When ordered W0.375Mo0.625N (space group P-6m2, No. 187) (at 4 GPa) is calculated with PET-MAD-S 1.6 (machine-learned potential), the cell volume per atom is 9.9 Å3/atom.